Computed values

Q: What does r2SCAN meta-GGA give for Ti3Ta2C4 (C2/m)?
A: The density is 8.84 g/cm³, the energy above competing phases is 35 meV/atom, the cohesive energy is 7.60 eV/atom and the states at Fermi level is 0.28 per eV per atom.

Q: What does r2SCAN meta-GGA give for Zn2SnGeP4 (I-4)?
A: The density is 4.36 g/cm³, the energy above competing phases is 7 meV/atom and the cohesive energy is 3.23 eV/atom.

Task: estimate the r2SCAN meta-GGA result for CaZr<sub>2</sub>Ir<sub>2</sub> (#139).
Answer: density 8.99 g/cm³, energy above competing phases 2 meV/atom, cohesive energy 6.32 eV/atom and states at Fermi level 0.70 per eV per atom

Q: What does r2SCAN meta-GGA give for Mo<sub>2</sub>Mn<sub>3</sub>Si (#194)?
A: The density is 8.21 g/cm³, the energy above competing phases is 56 meV/atom, the cohesive energy is 4.42 eV/atom and the states at Fermi level is 0.75 per eV per atom.

Task: estimate the r2SCAN+rVV10 result for monoclinic As2Se3 (P21/c).
Answer: density 4.91 g/cm³, energy above competing phases -34 meV/atom and cohesive energy 2.97 eV/atom
Experiment gives As2Se3 (P21/c) a density of 4.85 g/cm³ (monoclinic, single crystal, 293 K). Experiment gives As2Se3 (phase not stated) a cohesive energy of 2.93 eV per atom (heats of formation).

Q: What does r2SCAN meta-GGA give for Dy<sub>4</sub>NiTl (#216)?
A: The density is 9.85 g/cm³ and the states at Fermi level is 0.94 per eV per atom.

Task: estimate the GGA-PBEsol result for TlNi<sub>2</sub>S<sub>2</sub> (#139).
Answer: density 7.40 g/cm³, energy above competing phases 46 meV/atom and states at Fermi level 0.86 per eV per atom

Q: What does r2SCAN meta-GGA give for DyFe4Si2 (Pnnm, #58)?
A: The density is 7.41 g/cm³, the energy above competing phases is 20 meV/atom and the states at Fermi level is 0.42 per eV per atom.

Q: What does r2SCAN meta-GGA give for Fe<sub>15</sub>GaGe<sub>4</sub> (#123)?
A: The density is 8.13 g/cm³, the energy above competing phases is 0 meV/atom, the cohesive energy is 4.50 eV/atom and the states at Fermi level is 0.38 per eV per atom.

Task: estimate the r2SCAN meta-GGA result for Ce6Mg23Si (Fm-3m).
Answer: density 3.06 g/cm³, energy above competing phases -20 meV/atom, cohesive energy 2.39 eV/atom and states at Fermi level 0.66 per eV per atom

Task: estimate the r2SCAN meta-GGA result for Co<sub>2</sub>Al<sub>9</sub> (#14).
Answer: density 3.71 g/cm³, energy above competing phases -17 meV/atom, cohesive energy 4.08 eV/atom and states at Fermi level 0.23 per eV per atom
When it is measured, the density is 3.67 g/cm³ (monoclinic) and the cohesive energy is 3.88 eV per atom (monoclinic, derived from measured formation enthalpy and elemental cohesive energies).

Q: What does r2SCAN meta-GGA give for Hf<sub>4</sub>Al<sub>4</sub>C<sub>7</sub> (#164)?
A: The density is 8.37 g/cm³, the energy above competing phases is 20 meV/atom, the cohesive energy is 6.89 eV/atom and the states at Fermi level is 0.13 per eV per atom.

Q: What does r2SCAN meta-GGA give for MgGaO(PO<sub>4</sub>) (#15)?
A: The density is 3.98 g/cm³ and the cohesive energy is 5.30 eV/atom.

Task: estimate the r2SCAN meta-GGA result for Zr<sub>4</sub>AuIn<sub>3</sub> (#123).
Answer: density 8.83 g/cm³, energy above competing phases 9 meV/atom, cohesive energy 4.63 eV/atom and states at Fermi level 0.57 per eV per atom

Task: estimate the r2SCAN meta-GGA result for NaPt6Ge4 (P-6m2).
Answer: density 13.70 g/cm³, energy above competing phases 14 meV/atom, cohesive energy 5.09 eV/atom and states at Fermi level 0.26 per eV per atom

Q: What does r2SCAN+rVV10 give for GeF4 (I-43m)?
A: The density is 3.37 g/cm³ and the cohesive energy is 4.07 eV/atom.
As measured, GeF4 (I-43m) has a density of 3.148 g/cm³ (solid).